First-principles data

The exchange of a solute Zr atom with a neighboring Ru vacancy in ruthenium [P6_3/mmc, hexagonal] (2.64 Å jump with fractional vector 0.33, 0.67, 0.5) was studied in RPBE (remark: not checked against measurements), where its energy barrier equals 0.40 eV.